With r2SCAN+rVV10, we obtain for tetragonal (P42/nmc) ZrO2 with Y on 6.25% of the cation sites and compensating vacancies on 1.56% of the O sites (clamped to the polar phase's (001) plane at +2% biaxial strain, in its own lowest orientation, one quasi-random Zr30Y2O63 cell) (remark: not checked against measurements; the tetragonal cell is distorted, and is tetragonal only on average) a smallest pseudocubic lattice constant of 5.097 Å, a length of the middle pseudocubic axis of 5.178 Å and a largest of the three pseudocubic cell lengths of 5.386 Å.